Crystal  Space group  System  observed  Method  Remark  Work function [eV]
TiNi4P2  P42/mnm, #136  (001) slab, 7.0 Å film  -  r²SCAN  -  4.7
indium monoantimonide-IV  Cmcm, #63  (110) slab, 8.7 Å film  InSb (F-43m): work function 4.75 eV (single crystal, (110) face, n-type)  GGA-PBEsol  doubtful: the cells may differ in a second way, such as a distortion that only some of them made, so their differences needn't come from the stated change  4.4
In3BiTe  P21/m, #11  (010) slab, 7.1 Å film  -  r²SCAN  doubtful  4.0
TiRuCoAl  F-43m, #216  (110) slab, 10.4 Å film  -  LDA  -  4.7
Mn2Fe2Co  Fmmm, #69  (010) slab, 3.9 Å film  -  GGA-PBEsol  -  4.9
HfCo6Zn5  -  (010)-oriented film, about 12 Å thick ({110} on the underlying cubic axes), with In for the outermost Zn  -  WC  doubtful  4.4
TaMoN2  P-6m2  (11-20) surface, 5.7 Å film  -  BEEF-vdW  -  4.1
Mg5Zn  P-6m2, #187  (11-20) slab, 7.8 Å film  -  r²SCAN  -  3.6
Ti5MnPt6  Immm, #71  (001) slab, 11.8 Å film  -  r²SCAN  doubtful  4.4
MgRuGa  Amm2, #38  (100) slab, 10.5 Å film  -  LDA  -  4.4
Rh2In2Sn  P4/mbm, #127  (100) slab, 7.1 Å film  -  v2-sregTM  -  4.5
Au4InSi  P-1, #2  (100) slab, 4.5 Å film  -  SG4  -  4.5
Ti3WIr2  -  (110)-oriented film, about 9 Å thick ({110} on the underlying cubic axes), with Rh for the outermost Ir  -  GGA-PBEsol  -  4.5
Pd3Se4  C2/m  (110) surface, 10.9 Å film  -  HSE  -  5.4
MgLa2Y  I-4m2  (100) surface, 9.9 Å film  -  GGA-PBEsol  -  3.0
BeGeSb2  I-42d  (110) surface, 8.2 Å film  -  GGA-PBEsol  doubtful  4.6